First-principles data

revPBE predicts that trigonal HgCdSTe in P3m1, #156 ((0001) biaxial strain, ε = +1.6%) has an E(ε) − E(0) of 3.090 meV/atom and an average in-plane stress (tensile positive) of 0.943 GPa. SevenNet-l3i5 (machine-learned potential) predicts that orthorhombic NbTi2HfSi8 in Amm2, #38 ((001) biaxial strain, ε = +1.5%) has an E(ε) − E(0) of 5.753 meV/atom and an average in-plane stress (tensile positive) of 4.040 GPa. GFN1-xTB (tight binding) predicts that monoclinic Sn2SiGe3 in Cm, #8 (uniaxially strained by +0.5% along [010]) has an E(ε) − E(0) of 0.146 meV/atom and a uniaxial stress (+ tensile, − compressive) of 0.309 GPa. r2SCAN gives LaBiAl2O6 in I-42m (+1.5% uniaxial strain along [100], other dimensions held) an E(ε) − E(0) of 2.530 meV/atom and a uniaxial stress (+ tensile, − compressive) of 5.344 GPa.